First-principles data

Compound  Symmetry  Case  Functional  Theoretical band-gap energy [eV]
ordered In0.25Al0.75N(11-20) slab  P3m1, #156  4.8 Å film  PBEsol  1.12